First-principles data

## rhombohedral Al2N (space group R-3m)
rVV10 results
atomic volume: 11 Å3/atom